LDA run on NaAlTe2 (I-42d) finished: directional harmonic mean hole mass ⟨1/mh*⟩⁻¹ = 0.430 m_0, elastic stiffness coefficient c11 = 55.74 GPa, elastic stiffness coefficient c12 = 24.26 GPa, elastic stiffness coefficient c13 = 22.77 GPa, elastic stiffness coefficient c33 = 18.99 GPa